## IrSbTe in Pca21, (100) surface, 9.6 Å film
PBE results
ionization energy: 4.7 eV

## Se₄SnTi, bismuth substitutional on selenium (Bi_Se) (next to 1 Sn and 2 Ti) in a sheet, 12.5% Bi substitution
RPBE+SOC results
density of states within about 0.4 eV of the Fermi level: 0.296 states/eV per atom

## MoN₂Zr in P6̄m2, neutral oxygen interstitial defect (Oᵢ), relative to the pure elements, supercell of 32 atoms
r2SCAN results
formation energy: -1.6 eV

## KNbO₃ in Pm
HSEsol results
computed widest gap near the Fermi level: 2.845 eV
computed gap between filled and empty levels: 2.845 eV

## CoNiCu2 in Pmmm, (110) surface, 8.1 Å film
PBEsol results
surface energy: 1.9 J/m²

## AlHf₄N₂Sc in P6̄m2
r2SCAN results
computed band gap: 0.0 eV

## Pt2SSe2Te in P3m1
PBE+D3(BJ) results
density of states within about 0.4 eV of the Fermi level: 0.279 states/eV per atom

## Co₃NiSi₈ in C2/m, neutral cobalt monovacancy (V_Co) (site 1 of 2), simulation box of 36 atoms
PBEsol results
density of states within about 0.4 eV of the Fermi level: 0.246 states/eV per atom